[hybrid DFT (HSE06)] MgZnRh2N2 (space group P4/mmm): calculated Eg = 0.0 eV
[r2SCAN-L] YRu2P2 (space group I4/mmm): average volume per atom = 16 Å³/atom
[DFT-PBEsol] Rb2PbSe2O8 (space group R-3m): average volume per atom = 16 Å³/atom
[DFT-PBEsol] Li6SbAs (space group P4/nmm), 2 + 2 superlattice: enthalpy of formation = -0.7 eV per atom
[DFT-PBEsol] AlAsO4 (space group I-4): lowest q = 0 optical phonon frequency ν_opt (minus sign if imaginary) = 135.2 1/cm
[LAK] BAl3P2As2 (space group Pmm2): harmonic mean of the directional hole effective masses = 0.342 m_e
[LDA (VWN)] ZrNbV4 (space group F-43m): average DOS within approximately ±0.2 eV of the Fermi level = 1.767 states/eV per atom
[hybrid DFT (HSE06)] Ba2AuO4 (space group I4/mmm): average volume per atom = 16 Å³/atom